| Crystal | Case | Theory | Remark | Result |
|---|---|---|---|---|
| loss of one H atom from adsorbed CH3C(CH2)(CH3)NH2 to the Co(0001) surface, leaving CH3C(CH)(CH3)NH2* and H* | - | RPBE//rev-vdW-DF2 | not checked against measurements | ΔE_r (each adsorbed species calculated separately) -0.13 eV |
| *AlF2I → *AlFI + *F on Ni2Al3(10-11) (Al-terminated) | - | RPBE//rev-vdW-DF2 | this method puts whole depositions too far uphill | ΔE_r (each adsorbed species calculated separately) 0.21 eV |
| the reaction Ta(N(CH3)2)5(NH)* → Ta(HN(CH3)2)(N(CH3)2)4N* on N-terminated ε-TaN(10-11) | - | RPBE//rev-vdW-DF2 | this method puts whole depositions too far uphill | ΔE_r (each adsorbed species calculated separately) -0.41 eV |
| the reaction HCOOH* → HCO* + OH* on Ir(111) precovered with 1.9 hfac per nm² | 1.61 nm² cell, hfac: hexafluoroacetylacetonate | RPBE//rev-vdW-DF2 | not checked against measurements; the layer rearranges into a higher form than its reference, and a lower one may exist | ΔE_r (each adsorbed species calculated separately) 0.67 eV |
| N2H4* → 2 NH2* on Cl-precovered Mo(110) (5.3 Cl/nm²) | supercell area of 1.12 nm² | RPBE//rev-vdW-DF2 | not checked against measurements | ΔE_r (each adsorbed species calculated separately) -2.16 eV |
| elementary step SiCl3OCH(CH2N(CH3)2)(CH3)* → Cl* + SiCl2OCH(CH2N(CH3)2)(CH3)* on Ni/Si-terminated NiSi(010), axis setting b < a < c | - | RPBE//rev-vdW-DF2 | not checked against measurements; the surface itself rearranges; may include a sideways shift of the top layer, which this method favours | ΔE_r (each adsorbed species calculated separately) -0.81 eV |
| GaN(0001) with F:Ga(top) = 3:4 | etch step *GaF2 + *N + HF(g) + H2O(g) → *GaF2-F + *N-H + H2O(g), where F is shared with Ga (HF splitting its H-F bond over GaF2 and N, with H2O as the proton's relay), 1.05 nm² supercell | r2SCAN+rVV10 | not checked against measurements; other bonds change too; the polar slab has an unscreened field | reaction energy from the separated reactants to the separated products -0.97 eV |
| loss of one H atom from adsorbed CH2NCH to the Pt(111) surface, leaving CHNCH* and H* | - | r2SCAN+rVV10//rev-vdW-DF2 | not checked against measurements | ΔE_r (each adsorbed species calculated separately) 0.04 eV |
| Ge(111), with one H on each top Ge atom | etch step (*Ge)SiH2F → *GeH + SiHF(g) (SiHF leaving), 1.25 nm² cell | r2SCAN+rVV10 | this method missed its lab check on desorption | ΔE_rxn (to separated products) 2.69 eV |
| the reaction HCO* → CH* + O* on Rh(100) | - | r2SCAN+rVV10//rev-vdW-DF2 | not checked against measurements | ΔE_r (each adsorbed species calculated separately) -0.30 eV |
| HfSi(210) surface reaction Si3H8* → SiH3SiH2SiH2* + H* (Si-terminated slab, cell edges b < c < a) | - | RPBE//rev-vdW-DF2 | not checked against measurements; an adsorbate has partly split | ΔE_r (each adsorbed species calculated separately) -0.27 eV |
| reaction SiH2Cl2* → SiH2Cl* + Cl* on Si-terminated NbSi2(10-12) precovered with 7.8 CH3O per nm² | supercell area of 1.53 nm² | rev-vdW-DF2 | not checked against measurements; the surface itself rearranges; an adsorbed state may be short-lived; it may split as it lands; the layer rearranges into a higher form than its reference, and a lower one may exist | ΔE_r (each adsorbed species calculated separately) 0.33 eV |
| splitting of surface-bound SiH2I2 into adsorbed SiH2I and one iodine adatom on the silicon-terminated (112) face of tetragonal MoSi2 precovered with 14.5 fluorine atoms per square nanometer | supercell area of 1.24 nm² | optB88-vdW//rev-vdW-DF2 | not checked against measurements; the surface itself rearranges; an adsorbed state may be short-lived; the layer rearranges into a higher form than its reference, and a lower one may exist; the layer has a lower arrangement that the search missed; may include a further rebuilding of the surface | ΔE_r (each adsorbed species calculated separately) 0.20 eV |
| hydroxylated α-quartz SiO2(0001) surface with a geminal silanol density of 9.7 OH/nm² | etch step (*O)SiF3 + HF(g) + NH3(g) → *OH + NH3(g) + SiF4(g) (HF breaking the last Si-O back bond, with NH3 as the proton's relay; once the site has reacted with 1 HF), 1.44 nm² supercell | ωB97M-V//r2SCAN+rVV10 with a CCSD(T) cluster correction | not checked against measurements | reaction energy from the separated reactants to the separated products -0.23 eV; energy of reaction from the isolated reactants to the adsorbed products, without desorption -1.26 eV; ΔE_des for both gaseous products 1.03 eV |
| MgF2(110) | ligand transfer F* + AlCl2(CH3) → Cl* + AlFCl(CH3), which hands Cl to a top Mg atom (originally bonded to 5 F), 1.58 nm² cell | rev-vdW-DF2//r2SCAN+rVV10 | not checked against measurements; the ligand ends on another atom | ΔE (most strongly bound state found → separated products) 2.19 eV |
| otherwise clean GaAs(110) | reaction PH2* + H* → PH* + H2(g) (elimination from an adsorbed fragment; the group's H leaves with the other site's H, and its P atom bonds to that site) at two bonded surface atoms (Ga-PH2 and As-H), 1.35 nm² cell | RPBE//r2SCAN+rVV10 | not checked against measurements | ΔE_rxn (separated products) 0.56 eV; reaction energy to the adsorbed products, before desorption 0.62 eV; desorption energy E_des (gaseous product) -0.06 eV |
| amorphous CaMgSi2O6 | reaction Si-O + HF → Si-F + H-O of one molecule with one Si-O bond, mean over 3 typical bonds | r2SCAN+rVV10 | this method missed its lab check on reaction energies; a learned potential made the glass; the search is unsure in glasses with a metal; many such bonds gave no path | energy change on reaction, starting from the free gas and the gas-free glass (negative when favoured) -0.15 eV |
| Si0.5Ge0.5(100)(2×1) with two F per dimer (one on each atom) | etch step (*Ge)(*Si)GeF2 + H(g) → (*Si)GeHF2 + *Ge• (H• breaking the Ge-Ge back bond; once the site has reacted with 1 F2), at a site with one Ge that starts bonded to F at 1.72, F at 1.78, Si at 2.40 and Ge at 2.43 Å, whose 2.43 Å bond breaks, 1.22 nm² cell | RPBE//r2SCAN+rVV10 | not checked against measurements; one random arrangement of the alloy | energy of reaction (infinitely separated reactants to product) -1.05 eV; reaction energy at the most favourable site found (product relative to separated reactants) -1.21 eV |
| the reaction SiBrN(CH3)2* → N(CH3)2* + SiBr* on Si-terminated C49-TiSi2(021) (axes a < c < b) | - | optB88-vdW//rev-vdW-DF2 | not checked against measurements | ΔE_r (each adsorbed species calculated separately) -0.35 eV |
| surface reaction ZrI4* + AlCl3* → AlCl3I* + ZrI3* on an Al-terminated (110) slab of D0_23 ZrAl3 | - | optB88-vdW//rev-vdW-DF2 | this method puts whole depositions too far uphill | ΔE_r (each adsorbed species calculated separately) 1.09 eV |
| bare Si(001)-2×1 surface | reaction PH2C(CH3)3(g) → PHC(CH3)3* + H* (dissociative adsorption) at facing atoms of two dimer rows (bare Si and bare Si), 2.36 nm² supercell | HSE06-D3(BJ)//r2SCAN+rVV10 | not checked against measurements; a state with two lone dangling bonds may have a lower, spin-polarized form | E_rxn (product vs. separated reactants) -2.31 eV |
| OH-functionalized amorphous InGaZnO4 (6.9 groups/nm²) | reaction O-H* + Zr(NMe2)4 → O-Zr(NMe2)3* + HNMe2 (first ligand exchange), cell area 1.16 nm² | rev-vdW-DF2//r2SCAN+rVV10 | not checked against measurements; one patch of a glass that a learned potential made | reaction energy from separated reactants to separated products -1.64 eV; energy of reaction ΔE_r at the most favourable site studied (reactants and products both separated) -2.19 eV; E(adsorbed products before desorption) − E(separated reactants) -2.65 eV; desorption energy of the gaseous byproduct 1.01 eV |
| amorphous-phase MgSiO3 | reaction Mg-O + HCl → Mg-Cl + H-O of one molecule with one Mg-O bond, one Mg–O bond (1.91 Å, chosen for a low saddle-point energy), Mg under attack 5-fold coordinated by O, leaving O shared by 1 Si and 2 Mg at 88° and 170° to the bond | r2SCAN+rVV10 | this method missed its lab check on reaction energies; a learned potential made the glass; other bonds change too; the search is unsure in glasses with a metal; the molecule falls apart with no barrier; the attacked bond doesn't fully break | energy change on reaction, starting from the free gas and the gas-free glass (negative when favoured) -1.35 eV |
| amorphous Si3N4 with 4.3 F and 4.3 NH per nm² | etch step H(g) → H (on the site's neighbour N), with the surface's Si-N parted (the first reaction of H• near the Si-N back bond of (*N)2SiF2; once the site has reacted with 1 HF), near the site: one N that starts bonded to Si at 1.72, Si at 1.74 and Si at 1.77 Å, 1.16 nm² cell | HSE06-D3(BJ)//r2SCAN+rVV10 | not checked against measurements; its edge-sharing tetrahedra may be unusually reactive; one patch of a glass that a learned potential made; one site of one small amorphous model; the surface is metastable, as it has a lower form | energy of reaction (infinitely separated reactants to product) -0.20 eV |
| Al–ligand bond cleavage on Al-terminated NiAl(100) (Al(CH3CH(CH2)CH3)F* → AlF* + CH3CH(CH2)CH3*) | - | rev-vdW-DF2 | this method puts whole depositions too far uphill | ΔE_r (each adsorbed species calculated separately) -0.39 eV |
| reaction HCl* → Cl* + H* on Ni-terminated δ-Ni2Si(100) (axes b < a < c) precovered with 5.7 Cl per nm² | supercell area of 1.05 nm² | rev-vdW-DF2 | not checked against measurements; an adsorbed state may be short-lived | ΔE_r (each adsorbed species calculated separately) -0.47 eV |
| elementary step AlClI3* → AlI3* + Cl* on the Al/Cu-terminated θ-CuAl2(101) surface | - | RPBE//rev-vdW-DF2 | this method puts whole depositions too far uphill | ΔE_r (each adsorbed species calculated separately) -0.62 eV |
| bare Ta(110) | reaction AlMe2* → AlMe* + Me* (further dissociation; following AlMe3 → AlMe2* + Me*; the grafted Al is bonded to four Ta of the surface), 1.23 nm² cell | RPBE//r2SCAN+rVV10 | not checked against measurements; the initial surface has a lower form | reaction energy, E(products) − E(reactants) -0.12 eV; reaction energy to the product at the most stable site found -0.50 eV |
| reaction HCl* → Cl* + H* on Si-terminated PtSi(011) (axes b < a < c) precovered with 7.6 Pt per nm² | supercell area of 1.58 nm² | r2SCAN+rVV10//rev-vdW-DF2 | not checked against measurements; an adsorbed state may be short-lived; the surface itself rearranges; the layer rearranges into a lower form than its reference; the layer has a lower arrangement that the search missed | ΔE_r (each adsorbed species calculated separately) -1.62 eV |
| surface reaction AlCl3I* → AlCl3* + I* over η2-CuAl(001) (Al/Cu termination, b < c < a setting) | - | optB88-vdW//rev-vdW-DF2 | this method puts whole depositions too far uphill | ΔE_r (each adsorbed species calculated separately) -0.36 eV |
| surface step BH3* + Br* → BH2* + HBr* on the (110) face of tungsten | - | rev-vdW-DF2 | not checked against measurements | ΔE_r (each adsorbed species calculated separately) 2.28 eV |
| bare In0.5Ga0.5As(110) | etch step (*As)2(*Br)2InBr → the surface without it + InBr3(g) (InBr3 leaving; once the site has reacted with 3 Br2), 1.46 nm² cell | rev-vdW-DF2//r2SCAN+rVV10 | not checked against measurements; the alloy is an ordered stand-in | reaction energy including product desorption 1.11 eV |